Calculated properties

1. Sn2Se3 (tin sesquiselenide) in Pnma, (0 0 1) slab, outermost layer Se, subsurface Sn: r2SCAN+rVV10 directionally averaged tensile surface stress 0.2 N/m
2. LiInMo3O8 in P3m1, V_O, site 3d at 0.16 0.84 0.78: r2SCAN with HSE06 band edges (+/2+) thermodynamic transition level above the valence band edge 1.00 eV, (+/2+) thermodynamic transition level below the conduction band edge 1.68 eV, (0/+) thermodynamic transition level above the valence band edge 1.07 eV, (0/+) thermodynamic transition level below the conduction band edge 1.61 eV, (-/0) thermodynamic transition level above the valence band edge 2.12 eV, (-/0) thermodynamic transition level below the conduction band edge 0.56 eV